H1 N2 Ti3 (#164) by r²SCAN => electrical resistivity at 300 K 72.5 μΩ cm
NaBi (P4/mmm) by GGA-PBEsol => electrical resistivity at 300 K 24.5 μΩ cm